| formula | space group | case | functional | shortest O-Cu interatomic distance [Å] |
|---|---|---|---|---|
| Cu | Fm-3m | Ge-O pair (Ge on Cu's site and interstitial O), 108-site supercell, 1.82 Å apart, sharing no host neighbours, O beside 3 Cu | r2SCAN | 1.89 |